First-principles data

Compound; Space group; Method; ΔE(VB1–VB2) [eV]
K2TeO2F4; I4/m; r²SCAN; 0.00